Simulation summary

| Formula | Symmetry | Functional | Remark | Result |
|---|---|---|---|---|
| TiMnGa2 | #123 | DFT-r2SCAN | - | average partial charge on titanium by Bader partitioning 0.94 e; average partial charge on manganese by Bader partitioning 0.34 e; average partial charge on gallium by Bader partitioning -0.64 e |
| SrCaZnBi2 | Cmc21 | r2SCAN+rVV10 | - | hull distance 0.0 meV per atom; atomization energy per atom 3.03 eV/atom; calculated density 6.59 g/cm³; ΔHf (incl. SOC) -0.823 eV/atom |
| Ta2PdPt9 | #123 | DFT-r2SCAN | - | Ta 5d PDOS at EF (states/eV/Ta atom) 0.32; Pd 4d PDOS at EF (states/eV/Pd atom) 0.87; Pt 5d PDOS at EF (states/eV/Pt atom) 0.51 |
| Ba2SrZn2P4 | C2/m | r2SCAN+rVV10 | - | hull distance 2 meV per atom; atomization energy per atom 3.70 eV/atom; calculated density 4.66 g/cm³ |
| BaAsSe2 | #5 | r2SCAN+rVV10 | - | elastic tensor component C11 67.1 GPa; elastic tensor component C12 12.6 GPa; elastic tensor component C13 19.8 GPa; elastic tensor component C22 71.9 GPa; elastic tensor component C23 11.7 GPa; elastic tensor component C33 58.4 GPa |
| BiSc6Te5 | #12 | r2SCAN+rVV10 | - | elastic tensor component C44 56.2 GPa; elastic tensor component C55 55.7 GPa; elastic tensor component C66 37.3 GPa; elastic tensor component C15 -25.8 GPa; elastic tensor component C25 25.5 GPa; elastic tensor component C35 0.1 GPa |
| Ir2AuB2 | #139 | DFT-r2SCAN | metallic, and in good metals electrons carry most of the heat | B/G 2.36; speed of longitudinal sound waves 4.61 km s⁻¹; transverse speed of sound 2.40 km s⁻¹; Debye velocity 2.68 km s⁻¹; Debye temperature (ΘD) 348 K; minimum phonon thermal conductivity 0.99 W/mK |
| L12 Pt3Ga | - | DFT-r2SCAN | - | Pt 5d PDOS at EF (states/eV/Pt atom) 0.78; Ga 4s PDOS at EF (states/eV/Ga atom) 0.14; Ga 4p PDOS at EF (states/eV/Ga atom) 0.13 |
| PdPtCuSb | #216 | DFT-r2SCAN | - | position of the reflectivity dip 660 nm; dip reflectance 38 % |
| Sc3Ir4Al | #47 | DFT-r2SCAN | - | elastic tensor component C11 297 GPa; elastic tensor component C12 140 GPa; elastic tensor component C13 140 GPa; elastic tensor component C22 320 GPa; elastic tensor component C23 123 GPa; elastic tensor component C33 327 GPa |
| La5AuGa4 | #123 | DFT-r2SCAN | - | average Bader volume per La atom 24.4 Å^3; average Bader volume per Au atom 31.2 Å^3; average Bader volume per Ga atom 28.8 Å^3 |
| TlBi(CO3)2 | C2/c | DFT-r2SCAN | - | zz component of the Tl electric-field-gradient tensor in its principal axis system -6.19 ×10²¹ V/m²; electric field gradient asymmetry η at the thallium nucleus 0.14; zz component of the Bi electric-field-gradient tensor in its principal axis system 19.8 ×10²¹ V/m²; electric field gradient asymmetry η at the bismuth nucleus 0.51; magnitude of CQ(Bi) 202 MHz; Bi NQR frequency ν_NQR (highest line) 33.0 MHz |